DFT results

* Fr<sub>2</sub>NaNiF<sub>6</sub> in #139: r2SCAN+U shifted to the HSE06 gap absorption threshold for vertical transitions at α = 1 μm⁻¹ 3.20 eV, theoretical onset–gap separation (E<sub>onset</sub> − E<sub>gap</sub>) 0.07 eV, absorption threshold for vertical transitions at α = 10 μm⁻¹ 5.78 eV, direct optical absorption coefficient α at λ = 589 nm 0.00 per μm, theoretical maximum power conversion efficiency of a 0.5 μm thick solar cell from direct absorption 1.4 %
* BiSc(PO4)2 in P-3m1: r2SCAN shifted to the HSE06 gap absorption threshold for vertical transitions at α = 1 μm⁻¹ 5.24 eV, theoretical onset–gap separation (E<sub>onset</sub> − E<sub>gap</sub>) 0.08 eV, absorption threshold for vertical transitions at α = 10 μm⁻¹ 5.45 eV, direct optical absorption coefficient α at λ = 589 nm 0.00 per μm, theoretical maximum power conversion efficiency of a 0.5 μm thick solar cell from direct absorption 0.0 %